Relaxed structures from a DFT study of interstitial H near the interface of GeO2 on Ge(110)

They can include metastable forms and reference structures, such as a clean host or a free molecule. Learned potentials proposed many of the starting structures, and made any amorphous part.

A periodic cell (Ge127H5O71, net moment 1 μB), relaxed in HSE06:
203
Lattice="11.3532 0 0 0 12.0419 0 -0.2367 0.3268 27.2834" pbc="T T T"
Ge 2.735 2.082 0.7
Ge 8.479 6.154 0.732
Ge 2.645 6.168 0.771
Ge 2.68 10.123 0.833
Ge 1.289 0.121 0.891
Ge 7.265 4.013 0.893
Ge 1.322 4.079 0.863
Ge 8.485 10.13 0.937
Ge 7.06 0.028 1.005
Ge 8.575 1.907 0.97
Ge 1.238 8.153 1.053
Ge 7.089 8.159 1.061
Ge 4.248 2.109 2.71
Ge 4.24 6.096 2.739
Ge 5.716 4.095 2.827
Ge 9.88 6.12 2.821
Ge 4.173 10.103 2.846
Ge 5.59 0.066 2.907
Ge 11.324 4.121 2.918
Ge 9.88 10.115 2.936
Ge -0.024 0.059 2.96
Ge 9.956 2.085 2.958
Ge 5.631 8.111 2.997
Ge 11.283 8.118 3.074
Ge 2.824 2.102 4.767
Ge 2.849 6.083 4.817
Ge 1.427 0.072 4.909
Ge 7.024 0.087 4.901
Ge 8.458 2.09 4.892
Ge 1.406 4.104 4.891
Ge 7.042 4.099 4.89
Ge 8.467 6.099 4.857
Ge 2.812 10.097 4.887
Ge 8.444 10.129 4.907
Ge 1.422 8.079 4.976
Ge 7.048 8.103 4.983
Ge 4.208 2.094 6.819
Ge 5.624 0.089 6.896
Ge 9.899 2.089 6.877
Ge -0.034 4.098 6.885
Ge 5.641 4.091 6.893
Ge 4.234 6.096 6.863
Ge 9.89 6.093 6.878
Ge -0.042 8.094 6.93
Ge 4.23 10.106 6.887
Ge 9.896 10.109 6.882
Ge -0.038 12.123 6.883
Ge 5.643 8.1 6.98
Ge 2.773 2.089 8.824
Ge 8.491 2.089 8.879
Ge 1.371 4.108 8.896
Ge 7.07 4.088 8.886
Ge 2.801 6.1 8.865
Ge 8.491 6.095 8.913
Ge 1.369 8.088 8.921
Ge 2.78 10.102 8.866
Ge 8.479 10.102 8.887
Ge 1.365 12.115 8.888
Ge 7.076 12.123 8.86
Ge 7.066 8.089 8.98
Ge 4.213 2.079 10.806
Ge 4.24 10.09 10.83
Ge 5.627 12.112 10.816
Ge 9.914 2.117 10.873
Ge -0.037 4.121 10.913
Ge 5.624 4.085 10.858
Ge 4.21 6.083 10.885
Ge -0.028 8.098 10.935
Ge 9.896 10.084 10.879
Ge -0.064 12.112 10.887
Ge 9.86 6.106 10.969
Ge 5.638 8.086 10.995
Ge 7.161 12.117 12.705
Ge 2.78 2.053 12.791
Ge 8.463 2.122 12.833
Ge 2.899 10.132 12.85
Ge 1.407 12.071 12.839
Ge 1.366 4.062 12.926
Ge 6.938 4.081 12.916
Ge 2.798 6.084 12.9
Ge 1.452 8.124 12.902
Ge 8.484 10.06 12.87
Ge 8.373 6.088 12.979
Ge 6.983 8.125 13.089
Ge 5.868 0.24 14.706
Ge 9.856 1.933 14.832
Ge 4.188 2.007 14.78
Ge -0.046 8.05 14.833
Ge 4.363 10.353 14.836
Ge -0.064 11.993 14.788
Ge 11.204 3.989 14.887
Ge 5.428 4.118 14.904
Ge 9.898 6.057 14.911
Ge 9.886 10.022 14.854
Ge 4.132 6.22 14.974
Ge 5.516 8.234 15.177
O 7.022 0.332 16.095
O 3.082 1.595 16.113
O 6.69 3.929 16.138
H 9.005 10.018 16.105
O 3.17 10.667 16.095
O 2.996 6.204 16.34
O 0.789 11.9 16.34
O 0.852 4.048 16.36
O 0.784 8.087 16.403
O 9.061 6.308 16.47
Ge 8.446 1.215 16.692
Ge 2.469 12.123 16.731
O 6.156 8.167 16.842
H 6.35 11.412 17.238
Ge 2.007 7.264 17.3
O 11.177 1.885 17.74
O 5.664 10.885 17.695
Ge 6.885 3.678 17.848
O 9.223 12.063 17.759
O 7.973 2.341 17.947
Ge 0.254 3.548 17.919
Ge 9.136 5.774 18.124
O 2.902 8.52 18.086
Ge 6.129 9.302 18.198
O 10.225 4.467 18.403
O 2.721 12.24 18.437
O 7.557 5.126 18.529
O 1.274 6.3 18.552
O 5.431 3.201 18.677
Ge 10.441 0.706 18.806
O 7.744 9.212 18.851
O 1.496 3.602 19.122
O 9.51 7.066 19.238
O 0.139 11.48 19.374
O 3.781 5.276 19.478
Ge 2.046 5.165 19.638
O 5.098 8.982 19.565
Ge 3.386 8.843 19.726
Ge 1.821 11.663 19.805
Ge 8.306 8.058 20.019
Ge 4.765 3.973 20.084
O 9.972 1.683 20.162
O 2.485 10.173 20.385
O 6.991 7.038 20.507
O 3.14 7.599 20.904
O 3.643 3.057 21.031
O 7.591 0.665 21.078
O 1.922 0.79 21.085
O 6.066 4.418 21.135
O 1.486 5.444 21.259
O 4.662 0.451 21.427
O 8.854 8.907 21.446
Ge 9.001 1.572 21.58
Ge 3.326 1.528 21.776
Ge 6.642 5.92 21.77
Ge 1.988 6.931 22.008
O 6.352 10.331 22
Ge 6.253 12.075 21.993
O 8.567 3.163 22.088
O 0.597 7.949 22.232
O 5.354 6.666 22.678
Ge 7.771 9.535 22.674
O 8.011 5.668 22.829
O 10.004 0.991 22.88
O 0.055 10.579 23.059
O 2.871 1.776 23.447
Ge 8.597 4.168 23.5
O 2.71 6.53 23.547
O 8.558 10.791 23.544
O 6.422 0.746 23.569
Ge 0.286 8.96 23.609
Ge 10.104 11.535 23.723
O 7.276 8.355 23.833
O 10.2 4.427 24.144
Ge 5.772 7.528 24.12
O 4.6 3.686 24.422
O 10.192 8.421 24.459
O 4.54 8.698 24.594
Ge 3.013 2.973 24.718
O 1.74 4.171 24.712
H 4.005 12.246 24.705
O 7.551 3.622 24.777
O 1.613 8.786 24.762
Ge 5.479 0.343 24.983
Ge 2.066 7.1 25.049
O 0.185 2.072 25.191
Ge 0.075 3.822 25.219
Ge 5.975 3.354 25.448
O 6.072 6.395 25.405
O 10.378 11.648 25.43
O 0.485 6.417 25.488
O 6.031 10.879 25.714
Ge 10.484 7.481 25.906
O 5.972 1.676 26.004
H 5.294 6.319 25.97
Ge 4.832 9.64 26.048
O 3.141 2.232 26.309
Ge 10.816 1.007 26.39
O 3.132 6.751 26.388
O 9.119 6.572 26.451
O 3.398 10.452 26.605
O 9.339 1.852 26.831
O -0.196 4.239 26.903
O 5.743 4.225 26.936
H 9.102 10.453 26.96
O 5.453 8.54 27.223
O 10.981 8.554 27.187

A periodic cell (Ge127H5O71, net moment 1 μB), relaxed in HSE06:
203
Lattice="11.3532 0 0 0 12.0419 0 -0.2367 0.3268 27.2834" pbc="T T T"
Ge 2.747 2.095 0.728
Ge 8.494 6.143 0.754
Ge 2.67 10.046 0.824
Ge 8.383 10.105 0.829
Ge 1.331 0.102 0.88
Ge 7.096 0.133 0.938
Ge 7.248 4.011 0.896
Ge 1.322 4.077 0.95
Ge 8.648 1.973 1.001
Ge 2.739 6.07 0.969
Ge 7.021 8.095 1.035
Ge 1.287 8.046 1.068
Ge 4.247 2.114 2.725
Ge 5.585 0.066 2.846
Ge 9.883 6.105 2.84
Ge 4.172 10.096 2.827
Ge 5.717 4.093 2.857
Ge 4.227 6.075 2.92
Ge 9.816 10.119 2.855
Ge -0.025 12.075 2.932
Ge 9.977 2.073 3.011
Ge 11.317 4.106 2.97
Ge 5.613 8.096 3.012
Ge 11.252 8.13 3.031
Ge 2.812 2.095 4.772
Ge 1.415 0.058 4.896
Ge 7.006 0.073 4.859
Ge 8.447 2.066 4.911
Ge 1.409 4.106 4.924
Ge 7.052 4.086 4.903
Ge 2.833 6.093 4.938
Ge 8.457 6.097 4.865
Ge 2.809 10.092 4.874
Ge 8.444 10.13 4.883
Ge 1.391 8.089 4.952
Ge 7.048 8.109 4.982
Ge 4.201 2.091 6.819
Ge 5.612 0.082 6.862
Ge 9.896 2.08 6.886
Ge -0.043 4.094 6.898
Ge 5.632 4.091 6.897
Ge 4.229 6.102 6.945
Ge 9.889 6.097 6.878
Ge -0.05 8.103 6.919
Ge 4.22 10.098 6.88
Ge 9.89 10.115 6.867
Ge -0.036 12.12 6.88
Ge 5.644 8.102 6.987
Ge 2.77 2.094 8.825
Ge 7.066 12.126 8.833
Ge 8.486 2.089 8.88
Ge 1.366 4.112 8.904
Ge 7.069 4.091 8.883
Ge 2.795 6.105 8.919
Ge 8.486 6.101 8.911
Ge 1.363 8.093 8.91
Ge 2.775 10.104 8.861
Ge 8.476 10.113 8.876
Ge 1.367 12.118 8.883
Ge 7.068 8.1 8.982
Ge 4.211 2.089 10.803
Ge 4.236 10.097 10.823
Ge 5.62 12.118 10.793
Ge 9.914 2.121 10.868
Ge -0.043 4.13 10.912
Ge 5.622 4.094 10.854
Ge 4.211 6.094 10.914
Ge -0.034 8.109 10.917
Ge 9.897 10.1 10.866
Ge -0.059 12.122 10.883
Ge 9.855 6.117 10.966
Ge 5.638 8.099 10.998
Ge 7.151 12.126 12.685
Ge 2.783 2.068 12.791
Ge 8.453 2.125 12.814
Ge 2.9 10.141 12.845
Ge 1.414 12.083 12.835
Ge 1.364 4.074 12.919
Ge 6.947 4.093 12.9
Ge 2.798 6.097 12.913
Ge 1.45 8.135 12.877
Ge 8.49 10.083 12.86
Ge 8.364 6.111 12.974
Ge 6.984 8.154 13.09
Ge 5.863 0.259 14.689
Ge 9.843 1.928 14.805
Ge 4.2 2.04 14.775
Ge -0.051 8.062 14.797
Ge 9.894 10.039 14.845
Ge 4.352 10.38 14.838
Ge -0.053 12.011 14.783
Ge 11.175 3.991 14.852
Ge 5.453 4.142 14.888
Ge 9.892 6.07 14.9
Ge 4.163 6.242 14.957
Ge 5.527 8.271 15.187
O 7.012 0.35 16.084
O 3.109 1.65 16.126
O 6.72 3.979 16.123
H 9.014 10.027 16.095
O 3.147 10.726 16.081
O 0.81 4.043 16.33
O 3.036 6.207 16.328
O 0.817 8.121 16.345
O 0.787 11.989 16.345
O 9.083 6.318 16.475
Ge 8.451 1.211 16.676
Ge 2.472 12.185 16.735
O 6.181 8.22 16.851
Ge 2.039 7.299 17.239
H 6.31 11.467 17.225
O 5.627 10.933 17.679
O 11.071 1.92 17.761
Ge 6.908 3.696 17.827
O 9.196 12.055 17.765
O 7.999 2.362 17.919
Ge 0.228 3.56 17.896
O 2.931 8.575 18.002
Ge 9.158 5.815 18.138
Ge 6.123 9.365 18.198
O 2.709 0.269 18.446
O 10.29 4.555 18.476
O 7.593 5.126 18.536
O 1.311 6.318 18.473
O 5.439 3.195 18.622
Ge 10.387 0.716 18.831
O 7.737 9.325 18.869
O 1.555 3.574 19.008
O 9.506 7.15 19.217
O 0.135 11.537 19.4
Ge 2.065 5.147 19.527
O 3.804 5.254 19.481
O 5.084 9.036 19.561
Ge 3.366 8.897 19.654
Ge 1.82 11.728 19.817
Ge 8.299 8.138 20.001
Ge 4.78 3.929 20.054
O 9.87 1.645 20.199
O 2.468 10.21 20.343
O 6.978 7.077 20.38
O 3.036 7.605 20.756
O 3.686 3.027 21.039
O 6.137 4.38 21.04
O 1.949 0.809 21.136
O 1.363 5.432 21.089
O 7.518 0.713 21.345
O 8.787 8.941 21.481
Ge 6.693 5.913 21.608
O 4.673 0.455 21.687
Ge 8.984 1.591 21.67
Ge 1.844 6.934 21.806
Ge 3.335 1.548 21.872
O 8.64 3.217 22.119
O 0.454 7.94 22.096
O 6.312 10.371 22.223
Ge 6.238 12.118 22.335
O 5.361 6.608 22.508
O 8.07 5.748 22.681
Ge 7.749 9.53 22.77
O 9.997 1.004 22.954
O -0.005 10.574 23.012
O 2.612 6.467 23.298
O 2.864 1.834 23.526
Ge 8.634 4.288 23.47
Ge 0.207 8.936 23.501
O 8.563 10.751 23.671
Ge 10.1 11.535 23.77
O 6.407 0.759 23.936
O 7.254 8.265 23.855
Ge 5.734 7.439 23.97
O 10.201 4.505 24.193
O 4.572 3.8 24.366
O 10.164 8.394 24.431
O 4.479 8.534 24.514
O 1.592 8.735 24.571
O 7.45 3.87 24.69
Ge 3.041 3.043 24.772
O 1.761 4.24 24.756
Ge 2.01 7.04 24.803
H 4.018 12.317 25.035
O 0.209 2.162 25.228
Ge 5.911 4.462 25.247
O 5.781 6.218 25.227
Ge 0.094 3.916 25.271
Ge 5.493 12.242 25.332
O 0.477 6.391 25.4
O 10.453 11.679 25.456
O 6.014 10.582 25.642
H 4.092 6.551 25.831
Ge 10.491 7.459 25.879
Ge 4.775 9.42 26.009
O 3.151 6.676 26.073
Ge 10.859 1.06 26.404
O 3.204 2.315 26.353
O 9.099 6.594 26.441
O 3.378 10.28 26.582
O 5.989 1.04 26.766
O 9.37 1.894 26.836
O 5.741 4.135 26.935
H 9.037 10.372 26.877
O -0.182 4.329 26.956
O 11.073 8.494 27.144
O 5.406 8.298 27.165

A periodic cell (Ge127H5O71, charge -1), relaxed in HSE06:
203
Lattice="11.3532 0 0 0 12.0419 0 -0.2367 0.3268 27.2834" pbc="T T T"
Ge 2.764 2.088 0.696
Ge 8.482 6.109 0.728
Ge 2.644 10.067 0.744
Ge 1.309 0.133 0.788
Ge 8.412 10.074 0.816
Ge 7.129 0.106 0.941
Ge 7.265 3.975 0.889
Ge 1.328 4.063 0.941
Ge 1.341 7.994 0.887
Ge 8.672 1.966 1.025
Ge 2.809 6.003 0.953
Ge 7.037 8.07 1.06
Ge 4.255 2.108 2.703
Ge 5.587 0.047 2.827
Ge 5.71 4.095 2.832
Ge 9.905 6.092 2.804
Ge 4.142 10.086 2.79
Ge 9.882 10.071 2.817
Ge -0.008 8.079 2.933
Ge 0.018 12.05 2.885
Ge 10.028 2.046 3.008
Ge -0.008 4.097 2.973
Ge 4.219 6.071 2.964
Ge 5.604 8.096 3.021
Ge 2.831 2.079 4.757
Ge 8.478 6.086 4.835
Ge 8.489 10.104 4.847
Ge 7.036 12.09 4.827
Ge 8.475 2.053 4.893
Ge 1.422 4.088 4.937
Ge 7.072 4.07 4.866
Ge 1.395 8.081 4.929
Ge 2.823 10.077 4.863
Ge 1.433 12.084 4.874
Ge 2.832 6.087 4.963
Ge 7.068 8.101 4.97
Ge 4.223 2.074 6.801
Ge 5.644 12.108 6.84
Ge 9.905 2.064 6.882
Ge -0.036 4.079 6.903
Ge 5.659 4.076 6.872
Ge 4.254 6.088 6.94
Ge 9.896 6.085 6.863
Ge -0.043 8.093 6.899
Ge 4.241 10.088 6.866
Ge 9.902 10.105 6.855
Ge -0.02 12.109 6.862
Ge 5.667 8.093 6.979
Ge 2.79 2.081 8.812
Ge 2.794 10.095 8.849
Ge 7.077 12.114 8.828
Ge 8.497 2.076 8.878
Ge 1.38 4.099 8.905
Ge 7.08 4.08 8.872
Ge 2.811 6.096 8.911
Ge 8.5 6.089 8.902
Ge 1.376 8.085 8.893
Ge 8.489 10.102 8.868
Ge 1.379 12.108 8.872
Ge 7.081 8.088 8.981
Ge 4.218 2.08 10.801
Ge 5.632 4.085 10.846
Ge 4.244 10.088 10.821
Ge 5.631 12.11 10.791
Ge 9.923 2.111 10.868
Ge -0.029 4.118 10.918
Ge 4.22 6.085 10.914
Ge -0.017 8.099 10.91
Ge 9.908 10.087 10.861
Ge -0.046 12.111 10.879
Ge 9.868 6.107 10.96
Ge 5.649 8.091 10.999
Ge 7.163 12.12 12.686
Ge 2.787 2.059 12.79
Ge 8.466 2.123 12.821
Ge 2.912 10.133 12.848
Ge 1.418 12.072 12.839
Ge 1.367 4.067 12.935
Ge 6.95 4.089 12.898
Ge 2.805 6.086 12.917
Ge 1.459 8.128 12.881
Ge 8.5 10.072 12.859
Ge 8.376 6.101 12.971
Ge 6.99 8.143 13.098
Ge 5.871 0.249 14.691
Ge 9.851 1.943 14.821
Ge 4.202 2.026 14.773
Ge -0.041 8.057 14.808
Ge 9.903 10.037 14.846
Ge 4.362 10.368 14.849
Ge -0.052 12.016 14.794
Ge 11.191 4.001 14.888
Ge 5.451 4.13 14.889
Ge 9.891 6.074 14.911
Ge 4.147 6.229 14.979
Ge 5.521 8.25 15.199
O 7.026 0.343 16.077
O 3.111 1.631 16.121
O 6.728 3.931 16.107
H 9.012 10.018 16.088
O 3.124 10.712 16.058
O 3.015 6.213 16.343
O 0.827 4.06 16.363
O 0.804 8.1 16.365
O 0.788 11.988 16.355
O 9.061 6.357 16.467
Ge 8.449 1.224 16.68
Ge 2.475 12.171 16.746
O 6.144 8.173 16.87
H 6.317 11.427 17.215
Ge 2.016 7.283 17.286
O 5.603 10.886 17.605
O 9.23 12.053 17.721
O 11.099 1.94 17.755
Ge 6.884 3.685 17.826
O 7.966 2.342 17.94
Ge 0.224 3.59 17.933
O 2.899 8.566 18.044
Ge 9.113 5.835 18.131
Ge 6.087 9.338 18.205
O 2.74 0.25 18.45
O 10.218 4.543 18.42
O 7.543 5.142 18.499
O 1.27 6.309 18.514
O 5.396 3.205 18.589
Ge 10.427 0.699 18.795
O 7.704 9.322 18.864
O 1.489 3.624 19.105
O 9.453 7.152 19.229
O 0.177 11.516 19.346
O 3.77 5.263 19.463
Ge 2.032 5.194 19.636
O 5.053 9.044 19.573
Ge 3.337 8.869 19.707
Ge 1.842 11.725 19.832
Ge 4.747 3.941 20.033
Ge 8.249 8.145 20.025
O 9.878 1.583 20.165
O 6.909 7.098 20.374
O 2.486 10.22 20.383
O 2.993 7.573 20.784
O 3.659 3.039 21.022
O 6.125 4.385 20.987
O 1.935 0.828 21.131
O 1.407 5.447 21.225
O 7.464 0.775 21.315
O 8.733 8.963 21.49
Ge 8.961 1.615 21.616
Ge 6.654 5.914 21.598
O 4.641 0.485 21.716
Ge 3.304 1.582 21.895
O 8.705 3.282 21.945
Ge 1.862 6.963 21.977
O 0.437 7.964 22.081
O 6.294 10.407 22.209
Ge 6.22 12.152 22.333
O 5.326 6.541 22.546
O 8.069 5.767 22.608
Ge 7.706 9.545 22.799
O 9.914 1.036 22.941
O -0.134 10.556 22.945
Ge 8.645 4.285 23.356
O 2.816 1.892 23.533
O 2.62 6.644 23.473
Ge 0.136 8.928 23.502
O 8.505 10.771 23.715
Ge 10.051 11.559 23.746
O 7.188 8.266 23.839
O 6.411 0.768 23.94
Ge 5.723 7.346 24.021
O 10.174 4.494 24.104
O 4.603 3.778 24.345
O 10.054 8.387 24.401
O 7.434 3.744 24.484
O 4.47 8.435 24.591
O 1.426 8.825 24.639
Ge 3.051 3.094 24.792
O 1.865 4.354 24.849
H 4.032 12.303 25.021
Ge 2.153 7.197 25.131
O 0.23 2.422 25.248
Ge 5.981 4.397 25.192
O 6.036 6.146 25.239
O 0.308 6.262 25.205
Ge 0.132 4.252 25.257
Ge 5.504 12.216 25.323
O 10.489 11.818 25.399
O 6.041 10.547 25.594
Ge 10.408 7.352 25.771
Ge 4.805 9.403 26.009
Ge 10.875 1.239 26.302
O 3.241 2.293 26.344
O 8.981 6.563 26.388
O 3.461 10.341 26.584
O 5.989 0.967 26.786
O 9.348 1.935 26.832
O 5.942 3.896 26.842
H 9.048 10.329 26.849
O -0.208 4.427 27.006
H 4.524 6.548 26.989
O 11.014 8.295 27.121
O 3.913 5.819 27.177
O 5.403 8.283 27.195

A periodic cell (Ge127H5O71, charge -1), relaxed in HSE06:
203
Lattice="11.3532 0 0 0 12.0419 0 -0.2367 0.3268 27.2834" pbc="T T T"
Ge 2.759 2.092 0.701
Ge 2.642 6.186 0.79
Ge 8.477 6.154 0.758
Ge 2.739 10.15 0.85
Ge 6.78 12.001 0.756
Ge 1.304 0.129 0.887
Ge 7.298 3.97 0.893
Ge 1.328 4.085 0.865
Ge 8.455 1.747 0.972
Ge 8.458 10.248 1.021
Ge 1.267 8.192 1.081
Ge 7.147 8.211 1.058
Ge 4.287 2.086 2.725
Ge 4.257 6.108 2.743
Ge 5.726 4.101 2.814
Ge 9.897 6.13 2.83
Ge 5.705 0.082 2.919
Ge 9.908 2.069 2.918
Ge 11.302 4.101 2.909
Ge 4.221 10.162 2.875
Ge -0.015 0.077 2.966
Ge 5.64 8.135 2.966
Ge 9.892 10.131 2.965
Ge 11.29 8.139 3.092
Ge 2.842 2.111 4.766
Ge 2.853 6.087 4.814
Ge 1.44 0.089 4.911
Ge 8.474 2.099 4.903
Ge 1.407 4.104 4.877
Ge 7.053 4.108 4.883
Ge 8.473 6.114 4.858
Ge 2.822 10.109 4.888
Ge 8.459 10.153 4.935
Ge 7.033 0.107 4.953
Ge 1.437 8.089 4.984
Ge 7.057 8.125 4.963
Ge 4.219 2.11 6.824
Ge -0.029 0.096 6.884
Ge 5.634 0.105 6.931
Ge 9.912 2.109 6.883
Ge -0.021 4.115 6.884
Ge 5.655 4.105 6.889
Ge 4.244 6.107 6.86
Ge 9.897 6.109 6.878
Ge -0.031 8.107 6.936
Ge 4.239 10.123 6.891
Ge 9.908 10.12 6.901
Ge 5.652 8.115 6.966
Ge 2.782 2.107 8.826
Ge 8.502 2.107 8.884
Ge 1.381 4.128 8.898
Ge 7.08 4.105 8.885
Ge 2.814 6.118 8.868
Ge 8.5 6.112 8.914
Ge 1.379 8.103 8.927
Ge 2.789 10.118 8.868
Ge 8.488 10.12 8.901
Ge 1.374 12.132 8.889
Ge 7.084 12.141 8.887
Ge 7.073 8.106 8.974
Ge 4.219 2.098 10.811
Ge 4.249 10.11 10.832
Ge 5.636 12.132 10.838
Ge 9.923 2.138 10.877
Ge -0.028 4.142 10.914
Ge 5.631 4.103 10.856
Ge 4.219 6.102 10.889
Ge -0.018 8.116 10.939
Ge 9.905 10.102 10.89
Ge -0.054 12.132 10.89
Ge 9.866 6.125 10.97
Ge 5.647 8.105 10.993
Ge 7.17 12.14 12.724
Ge 2.789 2.076 12.796
Ge 8.472 2.145 12.837
Ge 2.907 10.153 12.85
Ge 1.414 12.093 12.844
Ge 1.372 4.084 12.928
Ge 6.943 4.102 12.912
Ge 2.806 6.103 12.905
Ge 1.462 8.145 12.904
Ge 8.493 10.082 12.881
Ge 8.377 6.109 12.977
Ge 6.989 8.147 13.089
Ge 5.876 0.264 14.72
Ge 4.196 2.032 14.785
Ge 9.862 1.958 14.836
Ge -0.039 8.072 14.829
Ge 4.368 10.377 14.835
Ge -0.057 12.017 14.793
Ge 11.21 4.015 14.889
Ge 5.437 4.144 14.901
Ge 9.903 6.082 14.904
Ge 9.894 10.044 14.863
Ge 4.136 6.244 14.98
Ge 5.52 8.258 15.174
O 7.021 0.364 16.119
O 3.09 1.619 16.12
O 6.717 3.956 16.122
H 9.023 10.038 16.12
O 3.163 10.688 16.087
O 0.791 11.933 16.349
O 0.857 4.087 16.364
O 3.012 6.241 16.358
O 0.78 8.103 16.406
O 9.072 6.346 16.466
Ge 8.452 1.244 16.698
Ge 2.474 12.146 16.733
O 6.144 8.188 16.847
Ge 2.007 7.295 17.309
H 6.336 11.443 17.253
O 11.182 1.925 17.743
O 5.644 10.908 17.689
Ge 6.897 3.715 17.833
O 9.231 12.096 17.766
Ge 0.26 3.588 17.924
O 7.982 2.377 17.952
Ge 9.144 5.817 18.121
O 2.876 8.566 18.101
Ge 6.114 9.327 18.197
O 10.231 4.509 18.408
O 2.733 12.257 18.438
O 7.564 5.164 18.515
O 5.425 3.251 18.636
O 1.273 6.33 18.56
Ge 10.451 0.741 18.81
O 7.735 9.257 18.838
O 1.503 3.64 19.125
O 9.51 7.116 19.229
O 0.148 11.51 19.367
O 3.786 5.325 19.467
Ge 2.052 5.202 19.648
O 5.084 9.004 19.564
Ge 3.373 8.875 19.74
Ge 1.827 11.699 19.81
Ge 8.3 8.105 20.009
Ge 4.773 4.017 20.056
O 9.988 1.714 20.166
O 2.487 10.213 20.404
O 6.98 7.08 20.467
O 3.118 7.63 20.913
O 7.595 0.688 21.026
O 3.648 3.105 21
O 1.916 0.844 21.073
O 6.094 4.446 21.086
O 4.649 0.49 21.323
O 1.494 5.468 21.27
O 8.833 8.952 21.439
Ge 8.992 1.595 21.571
Ge 3.337 1.574 21.748
Ge 6.658 5.952 21.731
Ge 6.232 12.113 21.923
Ge 1.978 6.956 22.031
O 6.331 10.369 21.95
O 8.563 3.188 22.07
O 0.576 7.96 22.245
O 5.352 6.661 22.639
O 8.06 5.716 22.746
Ge 7.733 9.576 22.661
O 9.984 1.008 22.874
O 0.013 10.589 23.036
O 2.913 1.829 23.421
O 6.351 0.837 23.468
Ge 8.616 4.222 23.464
O 8.519 10.832 23.53
O 2.71 6.567 23.565
Ge 0.266 8.983 23.619
Ge 10.077 11.551 23.724
O 7.236 8.369 23.786
O 10.216 4.453 24.119
Ge 5.743 7.523 24.093
O 4.567 3.814 24.407
O 10.185 8.45 24.487
O 4.499 8.659 24.595
Ge 3.021 3.027 24.703
O 7.547 3.743 24.736
O 1.711 4.181 24.667
O 1.62 8.844 24.743
H 3.971 12.322 24.722
Ge 5.458 0.412 24.915
Ge 2.085 7.166 25.069
O 0.146 2.072 25.189
Ge 0.066 3.819 25.211
O 6.068 6.356 25.337
Ge 5.967 3.472 25.402
O 6.031 10.869 25.437
O 10.372 11.648 25.422
O 0.507 6.475 25.502
O 5.982 1.779 25.865
Ge 10.501 7.522 25.943
H 5.364 6.363 25.996
Ge 4.878 9.673 25.993
O 3.137 2.279 26.288
Ge 10.795 1.003 26.404
O 3.138 6.8 26.412
O 9.15 6.599 26.49
O 3.455 10.457 26.613
O 9.325 1.836 26.863
O -0.18 4.259 26.889
O 5.759 4.269 26.934
O 5.591 8.578 27.121
H 9.123 10.48 27.073
O 11.027 8.613 27.195
